| Crystal | Space group | System | Functional | Remark | Shortest Zn–neighbor distance in the first coordination shell [angstrom] | First-shell Zn bond distance (max.) [angstrom] |
|---|---|---|---|---|---|---|
| Zn2CdMg3O6 | Cm | - | PBEsol | - | 1.962 | 2.004 |
| ordered Hg0.25Zn0.75S | Pm | - | r2SCAN | - | 2.301 | 2.372 |
| ZnSnSeTe | Pm | - | r2SCAN | - | 2.389 | 2.582 |
| ZnFe6Si | P2/m | - | PBE | - | 2.469 | 3.033 |
| Au7Zn | P2/m | - | PBEsol | - | 2.742 | 2.920 |
| ZnCdCl2Br2 | Cm | - | r2SCAN+D3(BJ) | - | 2.463 | 2.634 |
| ZnCdMgO3 | Cm | - | PBE | - | 1.987 | 2.043 |
| CdZnW2O8 | P2 | - | PBEsol | - | 2.051 | 2.298 |
| ZnNi2PdSb4 | P2/m | - | PBE | - | 2.659 | 2.877 |
| ordered Mg0.75Zn0.25S | C2/m | - | r2SCAN | - | 2.552 | 2.570 |
| ZnWO4 | P2/c | - | PBEsol | - | 2.036 | 2.190 |
| ordered Cd0.25Zn0.75S | Pm | - | PBEsol | - | 2.294 | 2.355 |
| CdZnV2O7 | C2 | - | LDA | - | 2.038 | 2.138 |
| NaZnO4 | P2/m | - | PBEsol | - | 2.090 | 2.099 |
| ZnCd5SSe5 | Pm | - | PBE | - | 2.484 | 2.536 |
| Pb4Zn2SeTe5 | Pm | - | PBE | - | 2.588 | 2.740 |
| Zn2Hg2SeTe3 | Pm | - | PBE | - | 2.482 | 2.727 |
| ZrZn3Cs2F12 | R-3m | (0001) in-plane biaxial strain of +3.6%, no out-of-plane cell relaxation | r2SCAN | doubtful | 2.023 | 2.165 |